Computed values

[HSE06 hybrid DFT] orthorhombic NiCuAg₆La₄ in Fmm2 (remark: doubtful: it includes the strain energy of another functional's geometry): energy relative to the composition-weighted average of La₂Ag₃Cu and La₂Ag₃Ni in their Pmm2 forms = 1.169 meV atom⁻¹